| formula | symmetry | system | method | remark | result |
|---|---|---|---|---|---|
| indium gallium oxide (amorphous, 2 In per 1 Ga) | - | Ga atom (bonded to 4 O; 3.60 Å from the defect) at an O vacancy holding one H (charge +1; as H on metal; the missing O was bonded to 4 In; nearest metals In at 2.2 Å, In at 2.2 Å, In at 2.5 Å, In at 2.6 Å and Ga at 3.6 Å) | r²SCAN | not checked against measurements; a learned potential made the glass; without the cell's charged background, about 0.2 eV higher per unit of positive charge; with the core hole its sign may differ | initial-state contribution to the Ga 1s binding energy shift from the average over Ga atoms in the defect-free film -0.33 eV; initial-state Ga 1s core-level shift (CLS) from the same atom's binding energy in the pristine structure -0.01 eV |
| initially bare Al(100), then modified (added F: 0.8 per nm²) | - | recoil ejection of AlF from the surface, kick along the outward normal to the group AlF as a whole with ligands that it shared with its neighbours, which has 8 Al-Al and 1 F-Al bonds to the surface and whose Al lies 1.16 Å below the highest atom, 1.27 nm² cell at 0 K, one trajectory after a recoil of 3.124 eV | r2SCAN molecular dynamics | - | local moment μ(AlF) (within atomic spheres, t = 161.05 fs) 0.00 μ_B |
| HfZrO4 | Pc | W on Hf's site next to interstitial H, net spin 2 μB at charge -1 and 1 μB at charge -2, in a metastable form at charge -1 | DD-r2SCAN | the host also self-traps holes; such values missed their lab check | photoluminescence linewidth at 0 K for recombination of a valence-band hole with the defect in charge state -2 0.48 eV |
| polar Pca2₁ Hf₀.₇₅Zr₀.₂₅O₂ containing Mg on 3.12% of cation sites together with compensating O-site vacancies on 1.56% of O sites | - | zero stress, single Hf₂₃Zr₈MgO₆₃ SQS, single domain, axis 1 ∥ long axis, axis 3 ∥ P (fluorite reference) | LDA | not checked against measurements | piezoelectric tensor component e33 -1.39 C/m²; piezoelectric tensor component e31 -1.05 C/m²; piezoelectric tensor component e32 -1.39 C/m²; piezoelectric tensor component e15 -0.15 C/m²; piezoelectric tensor component e24 0.71 C/m² |